With HSE03, we obtain for L10 FePt (at 8 gigapascals) a calculated band gap of 0.00 eV.
Calculations on Ti6CoPt (I4/mmm) (+2% biaxial strain parallel to (001), zero out-of-plane strain) with HSE06 yield an energy relative to the unstrained cell of 13.11 meV/atom and a mean in-plane stress, positive in tension of 6.533 GPa.
Calculations on TaMo (Fd-3m) with r2SCAN+SOC yield a calculated band gap of 0.00 eV.
With PBEsol, we obtain for AmAs (R-3m) (remark: not the ground state) a density of 10.75 g/cm³, a mean distance to the nearest neighbour of 2.907 Å, a lattice constant a of 4.113 Å, a lattice constant c of 10.06 Å and a mean distance from the As site to its 6 nearest neighbours of 2.907 Å.
With PBEsol, we obtain for LiSc4Ir2 (R-3m) a lattice constant a of 4.538 Å, a lattice constant c of 21.90 Å, a density of 7.286 g/cm³ and a mean distance to the nearest neighbour of 2.729 Å.
Calculations on Pt2Ni3B2 (C2/m) with MACE-MPA-0 (machine-learned potential) (remark: without LO-TO splitting) yield a top optical phonon of 511 cm⁻¹.
Calculations on C8H5NiS5 (P2_1) (at 3 gigapascals) with MACE-MPA-0+D3(BJ) (machine-learned potential) (remark: doubtful: it relaxed to a cell whose proportions differ from the given one's by over 8%; without LO-TO splitting) yield a top optical phonon of 3171 cm⁻¹.
With r2SCAN, we obtain for Ti2VPtN (P4/mmm) (ε_biax = -0.5% in the (110) plane) a density of states within about 0.2 eV of the Fermi level of 0.564 states/eV per atom, an energy relative to the unstrained cell of 0.967 meV/atom and a mean in-plane stress, positive in tension of -2.313 GPa.
Calculations on VBSbO (P4/nmm) with r2SCAN yield a density of states within about 0.2 eV of the Fermi level of 0.412 states/eV per atom, a spin polarisation near the Fermi level of 73.73 % and a largest spin moment on one atom of 2.403 μB.
With PBEsol, we obtain for Ti2NbAl (P4/mmm) (keeping the Ti2MoAl lattice) an elastic Debye temperature of 435.0 K.
With PBEsol, we obtain for Hf2FeZn (P4/mmm) a magnetocrystalline anisotropy per volume (positive for an easy axis) of -0.200 MJ/m³, an orbital moment of the most magnetic element of 0.024 μB, a Poisson's ratio (Hill average) of 0.330, a longitudinal speed of sound in a polycrystal of 4.206 km/s, a transverse speed of sound in a polycrystal of 2.118 km/s and an elastic Debye temperature of 279.7 K.
With PBEsol, we obtain for Mn2Cu3 (I4/mmm) (remark: not the ground state) a calculated band gap of 0.00 eV.
Calculations on ZrPtGe2 (P4/nmm) (at 2 gigapascals) with PBEsol yield a volume of 16.7 Å³ per atom.
Calculations on Zr2Ni4ZnAl (P-3m1) with LDA yield an energy of formation of -0.58 eV per atom.
With r2SCAN, we obtain for HfPd2Al (P6_3/mmc) a density of states within about 0.2 eV of the Fermi level of 0.509 states/eV per atom.
With r2SCAN+D3(BJ), we obtain for TeBr (C2/m) (sheared by +2.25% between the [010] and [100] axes) a calculated smallest direct gap of 1.180 eV.